Simulation summary

| compound | space group | case | lab value | functional | remark | result |
|---|---|---|---|---|---|---|
| (0001)-oriented α-Al₂O₃ with a hydroxylated surface, 15.3 bridge-bonded OH per nm² | - | reaction O-H* + Zr(NEtMe)4 → O-Zr(NEtMe)3* + HNEtMe (first ligand exchange), 1.37 nm² surface cell | - | ωB97M-V//r2SCAN+rVV10 | not checked against measurements | adsorption energy before reaction (negative if bound) -1.40 eV; E_rxn at the most stable site found (separated products vs. separated reactants) -2.40 eV; energy of the adsorbed products relative to the separated reactants, before desorption -0.94 eV |
| complex of MoHF₅ with Al(CH₃)₂F formed when MoF₆ and AlH(CH₃)₂ exchange ligands in the gas phase | - | singlet state | - | PW6B95-D3(BJ)//ωB97X-D3(BJ) | not checked against measurements | 298 K enthalpy referenced to the isolated reactants -220.8 kJ/mol |
| c-In₂O₃ | - | vacancy on the In sublattice adjacent to Mg replacing In (V_In–Mg_In), charge -1, spin 1/2, on the In site with 6 O at a mean 2.18 Å and the In site with 6 O at a mean 2.19 Å, about C1 symmetry, nucleus: O with 1 O at 1.31 Å and 1 In at 2.47 Å, with the most spin | - | HSE06 | - | ¹⁷O principal hyperfine coupling constant (smallest in magnitude) 38.4 MHz; ¹⁷O HFC principal value Aii (second largest in magnitude) 43.0 MHz; ¹⁷O principal hyperfine coupling constant (largest in magnitude) -230 MHz; A_iso^core(¹⁷O) 75.3 MHz |
| Mo | Im-3m, #229 | substitutional In on the Mo site at the 1/2⟨111⟩ edge dislocation, b = 1/2⟨111⟩, line direction ⟨112⟩, slip plane (110), defect spacing of 7.7 Å along the line | - | r2SCAN on PBEsol geometries | this method missed its lab check in other metals | defect–dislocation binding energy, positive for attraction 1.12 eV |
| Ru(0001) (clean surface) | - | reaction HfCp(NMe2)3 → C11H22HfN3* + H* (by C-H scission; HfCp(NMe2)3 = (cyclopentadienyl)tris(dimethylamido)hafnium) at a full inhibitor layer of acetic acid (bound by AcOH → C2H3O2* + ½ H2; 7.6 per nm²), less one molecule per cell,, 10 Pa gas pressure, 1.57 nm² cell | - | transition-state theory on r2SCAN+rVV10 | not checked against measurements; a product has no bond to the surface, and might desorb; with estimated vibrations | lg(k_rev/s⁻¹), T = 250 °C 8.5 |
| bare m-HfO₂(-111) surface | - | top Hf atom (originally bonded to 6 O) carrying 4 CF3COO (the surface has 4 H on its O atoms), 1.31 nm² surface cell | - | r2SCAN+rVV10 | a state may be metastable | atomic charge of Hf from Bader analysis 2.79 e; total Bader charge of the ligands -3.12 e; distance the Hf atom is displaced outwards 0.17 Å; shortest Hf-surface bond distance, d_min 2.11 Å; CN of Hf to the surface (remaining bonds, excluding ligands) 5 |
| hydroxylated α-cristobalite SiO₂(101) (single silanols, 4.9 OH/nm²) | - | F atom (bonded to W; accepting an H bond from O; one of 4 alike) of intact adsorbed WOF4, adsorbate coverage of 0.61 per nm² | - | r2SCAN+rVV10 | - | fluorine–tungsten bond length 1.88 Å; hydrogen-bond distance to the H of the donor O–H group 2.01 Å; height above the topmost non-hydrogen atom of the adsorbate-free surface 1.2 Å |
| [Ba(C₂H₆O₇P₂)(H₂O)₆] dissolved in water | - | distorted capped square antiprismatic, singlet, ligand bound by 1 alcohol OH and 2 phosphoryl O, protonated at coordinated alcohol O and phosphoryl O ×2; ligand, in any protonation state: 1-hydroxyethane-1,1-diphosphonate | - | B3LYP-D4/C-PCM with no outer waters | - | shortest bond length from Ba to the ligand's phosphoryl O 2.737 Å; longest bond length from Ba to the ligand's phosphoryl O 2.904 Å; bond length from Ba to the ligand's alcohol OH 2.897 Å; min. Ba–water bond length 2.809 Å; length of the longest barium–water bond 2.908 Å |
| P-4m2 Si₃Ge with 7.5×10²⁰ In atoms/cm³ occupying 2.08% of the Si positions | - | ordered alloy, periodic array of neutral dopants, site beside 2 Si and 2 Ge, at the undoped r2SCAN lattice, site symmetry mm2, no spin-orbit coupling | - | r2SCAN | not checked against measurements; another form is close in energy, and other methods may prefer it | energy of the conduction valley at 0.33 of the way from Γ to Z relative to the band edge (undoped host) 0.189 eV; change on doping in the energy of the conduction valley at 0.33 of the way from Γ to Z relative to the band edge 0.008 eV |
| a-InGaZnO₄ model prepared by cooling at 3 K/ps | - | Ga atom (bonded to 4 O; 3.93 Å from the defect) at interstitial H (charge -1; as a hydroxyl; nearest metals Zn at 2.3 Å, Ga at 2.3 Å, In at 2.5 Å, Ga at 2.8 Å and In at 2.8 Å) | - | LAK on r2SCAN geometries | such values missed their lab check; a learned potential made the glass; it may ionize in a larger cell; metals trap two of the electrons, and in HSE06 such forms are almost never as stable as charge +1 | ⁷¹Ga quadrupole coupling C_Q (eQV_zz/h) -12.1 MHz |
| reaction Co(tmeda)Cl2(g) + 8/3 SiH4(g) → CoSi2(s) + tmeda(g) + 2/3 SiHCl3(g) + 5 H2(g) | - | tmeda: tetramethylethylenediamine | - | r2SCAN+rVV10//rev-vdW-DF2 | this method missed its lab check, putting depositions too far uphill | electronic energy of reaction -1.84 eV; ΔG_rxn (200 °C, each gas at 1 bar) -3.53 eV; ΔG_rxn (300 °C, each gas at 1 bar) -3.83 eV; ΔG_rxn (400 °C, each gas at 1 bar) -4.15 eV |
| MgO | - | Ni replacing Mg (Ni_Mg), neutral defect with 2 unpaired electrons | - | HSE06 (partly with r2SCAN force constants) + T-matrix and Boltzmann transport | the same calculation in r2SCAN missed its lab check; leaves out scattering by the defect's spin or reorientation | lattice thermal conductivity κL (300 K, 1e17 defects/cm³) 54.8 W/m·K; 300 K lattice thermal conductivity at a defect density of 1E18 cm-3 54.7 W/m·K; κ_lat(300 K) at a defect concentration of 1×10¹⁹ cm⁻³ 53.7 W/m·K; kph (300 K, defect conc. 1e20 cm⁻³) 47.2 W/m·K; κ_lat(300 K) at a defect concentration of 1×10²¹ cm⁻³ 30.3 W/m·K |
| heavily molybdenum-doped ZnO (P63mc, 2.78% of the zinc replaced, 1.2×10²¹ dopant atoms/cm³) | - | neutral dopant in a 3m configuration, repeated periodically, cell clamped at the dopant-free r2SCAN lattice, SO coupling ignored | - | HSE06 on r2SCAN geometries | not checked against measurements | mean energy of the lowest minority-spin Mo d level in the conduction band (above the valence band edge) 4.64 eV; bottom of the lowest minority-spin Mo d level in the conduction band (above the valence band edge) 4.63 eV; top of the lowest minority-spin Mo d level in the conduction band (above the valence band edge) 4.66 eV; filling of the lowest minority-spin Mo d level in the conduction band 0.0 %; share on Mo of the lowest minority-spin Mo d level in the conduction band 80 % |
| ceria (CeO₂) | - | Cu in an interstitial position (Cuᵢ) | - | r2SCAN with HSE06 band edges | a lower state may be missing | zero-phonon transition energy for electron capture by the q = +2 defect 2.22 eV; reorganization energy for electron capture by the q = +2 defect 0.73 eV; average phonon energy for electron capture in charge state +2 38 meV; Huang–Rhys factor (lower bound) for electron capture in the +2 charge state 19.4; classical electron capture barrier for charge state +2 0.75 eV; full width at half maximum of the emission band at 300 K for electron capture at charge +2 0.50 eV |
| amorphous In-Ga-Zn oxide (In:Ga:Zn = 2:1:2) | - | O atom (neighbours Ga at 1.90 Å (which has 4 O), Zn at 1.97 Å (4 O), Zn at 2.00 Å (4 O), Zn at 2.13 Å (5 O)), defect-free, quenched sample 3 | - | r2SCAN ΔSCF | not checked against measurements; a learned potential made the glass | XPS chemical shift ΔEb of the O 1s level relative to its mean in the defect-free film 0.52 eV |
| adsorbed Ta(CH₃O)₃(NH) on ε-TaN(10-11) (N termination) | - | - | - | rev-vdW-DF2 | - | shortest interfacial Ta–N bond, adsorbate Ta to surface N 2.14 Å; shortest adsorbate-surface Ta-Ta bond length 2.86 Å; shortest interfacial O–Ta bond, adsorbate O to surface Ta 2.07 Å; shortest interfacial N–Ta bond, adsorbate N to surface Ta 2.15 Å; r_max(Ta–O), adsorbate-internal bonds 2.13 Å; r_max(C–O), adsorbate-internal bonds 1.44 Å |
| amorphous In-Ga-Zn oxide (In:Ga:Zn = 1:1:4) | - | O atom (bonded to 1 In and 3 Zn; 3.16 Å from the defect) at an O vacancy holding two H (charge +2; as one H on metal and a hydroxyl; the missing O was bonded to 1 Ga and 2 Zn; nearest metals Ga at 1.8 Å, Zn at 1.9 Å, Zn at 2.9 Å, Ga at 3.3 Å and Zn at 3.4 Å) | - | LAK on r2SCAN geometries | such values missed their lab check; a learned potential made the glass | ¹⁷O quadrupole coupling C_Q (eQV_zz/h) -2.84 MHz |
| ScSi | Cmcm | off-center O on Si's site | - | PBEsol | not checked against measurements | E_f − E_f,min for O sites, Sc-rich limit bounded by zero native defect formation energy 0.00 eV; E_f − E_f,min for O sites, Si-rich limit bounded by zero native defect formation energy 2.31 eV; formation energy above that of the most favorable O site, for chemical potentials at the middle of their allowed range 0.61 eV |
| ZrSi₂ (010) surface | Cmcm, #63 | outer planes as cut: Si/Si/Zr/Si2 at depths of 0.0/1.6/2.3/4.5 Å, axes: 3.7 × 14.8 × 3.7 Å | ZrSi2 (Cmcm): work function = 4.1 eV | RPBE//rev-vdW-DF2 | not checked against measurements | E_vac − EF 5.05 eV |
| rock-salt ScBi | Fm-3m | r2SCAN structure | - | HSE06 + Boltzmann transport with a constant mean free path | not checked against measurements; without dispersion, so weakly bound layers or chains may lie too far apart | transverse orbital magnetoresistance ratio averaged over three axes for field times mean free path of 100 T nm 1.4 %; transverse orbital magnetoresistance ratio averaged over three axes for field times mean free path of 1000 T nm 83 %; ordinary (orbital) longitudinal magnetoresistance averaged over three axes at a field–mean-free-path product of 100 T nm 0.10 %; ordinary (orbital) longitudinal magnetoresistance averaged over three axes at a field–mean-free-path product of 1000 T nm 1.7 % |
| 180° domain boundary on (10-10) in wurtzite LiI | - | zigzag-oriented inversion boundary, IDB* structure | - | r2SCAN+rVV10 | not checked against measurements; small changes of the gap are unreliable | calculated energy gap (of a single domain, on the supercell's k-mesh) 5.04 eV; calculated energy gap (with the walls, on the supercell's k-mesh) 5.01 eV; VBM shift relative to a single domain 0.03 eV; conduction-band edge shift relative to a single domain 0.00 eV |
| amorphous SiO2 on amorphous InGaZnO4 (model 2) | - | O vacancy with added NH (charge 0; 6.3 Å into the amorphous SiO2 from the interface; nearest its centre are H at 0.5 Å, N at 0.5 Å and Si at 1.9 Å) in a stack | - | PBEsol on HSE06 geometries | atoms' shifts narrowly missed their lab check; one small model of the interface | initial-state contribution to the defect-induced O 1s binding-energy shift of an atom 3.5 Å from the defect's center 0.03 eV; initial-state contribution to the defect-induced Si 2p binding-energy shift of an atom 3.7 Å from the defect's center -0.05 eV; initial-state contribution to the defect-induced O 1s binding-energy shift of an atom 3.8 Å from the defect's center 0.02 eV |
| second intermediate in the aqueous cleavage of the Si-O bond of Si((CH2)3NH2)(OH)2-OSiH3 (a cluster model of a low-k film or a silane's monolayer) by water | - | 3 further explicit waters, in pure water, associative path; at this point: adduct | - | B3LYP-D4/C-PCM | - | d(Si–O) for the bond to the leaving group 1.806 Å |
| the aqueous oxidation of the Si-H bond of SiH(GeH3)F-H (a cluster model of SiGe) by peracetic acid | - | 3 further explicit waters, etchant at 1 mol/L, multistep oxidation | - | ωB97M-V/SMD//B3LYP-D4 | this method missed its lab check | E_elec(RC) rel. to isolated reactants -32.7 kJ/mol; TS1 electronic energy relative to infinitely separated reactants (Si-O bond forming, H transferring) -14.6 kJ/mol; Eel(adduct intermediate) − Eel(separated reactants) -15.3 kJ/mol; electronic energy of the second transition state relative to the separated reactants (H-O forms, Si-H breaks, O-O breaks and H transfer) 41.8 kJ/mol; relative electronic energy of the product complex (separated reactants set to zero) -485.9 kJ/mol |